## NiSi growth by thermal ALD (Ni(C3H5)(C5H5) → SiH2Cl2) on NiSi(111) with mixed Ni/Si termination, doses: 10 Pa for 2 s then 100 Pa for 10 s, with 5 s purges
a mean-field microkinetic model on RPBE//rev-vdW-DF2 (worse than guessing on published processes) results
remark: this model missed its lab check; the model has no sink for the precursor's carbon, so any that stays limits growth; no growth of NiSi, with solid C favoured; that may be false, as this functional puts deposition too far uphill; not yet steady
net Ni GPC at 300 °C: 0.040 atoms/nm²
net Si GPC at 300 °C: 0.020 atoms/nm²